Calculated properties

CuNiMn$_{2}$Sb$_{2}$ (R3m, rhombohedral)
functional: DFT-PBEsol
magnetic moment: 1.43 μB per atom

Ti2SnO6 (C2)
functional: DFT-PBEsol
remark: doubtful
hole mass (harmonic mean over directions): 4.683 m_e

Cs2GeSnI6 (P4/m)
functional: DFT-PBEsol
density: 4.733 g/cm³
mean distance to the nearest neighbour: 3.160 Å
lattice constant a: 8.370 Å
lattice constant c: 6.102 Å
mean distance from the Ge site to its 6 nearest neighbours: 2.969 Å

IrCo (P4/nmm, tetragonal), ordered P4/nmm structure with 50% unlike-atom pairs
functional: DFT-PBE
magnetic moment: 0.71 μB per atom

SnGeSTe (Cm, monoclinic)
functional: DFT-PBEsol
remark: doubtful: this method may have relaxed the cell to another structure than the given one
volume: 25.1 Å³ per atom

Ru9Pt (P-6m2), at 4.5 GPa
functional: DFT-r2SCAN
volume: 13.5 Å³ per atom

M-YTaO4 (C2/c)
functional: DFT (LDA)
remark: doubtful: it includes the strain energy of another functional's geometry
energy relative to the P-4m2 structure: -185.5 meV/atom

tantalum pentoxide (Cmmm, orthorhombic), relaxed from Cmmm
functional: HSE06@PBE
calculated band gap: 4.01 eV
measured: Ta2O5 (phase not stated): band gap = 3.85 eV (crystalline)

ordered Mg$_{0.4}$Zn$_{0.6}$S (R3m, rhombohedral)
functional: AM05
volume: 21.2 Å³ per atom

Li6FeCl8 (Fm-3m)
functional: DFT-PBE
calculated band gap: 0.00 eV

ordered Mg$_{0.5}$Zn$_{0.5}$O (Cm, monoclinic), under biaxial strain of -1.5% in the (001) plane
functional: rigid-ion Morse (force field)
energy relative to the unstrained cell: 2.602 meV/atom
mean in-plane stress, positive in tension: -2.372 GPa

wurtzite cadmium sulfide
functional: DFT-PBEsol
remark: doubtful
mean electronic relative permittivity: 6.285
long-wavelength refractive index (mean over directions): 2.507
measured: electronic permittivity = 5.3, refractive index = 2.5 (visible spectrum)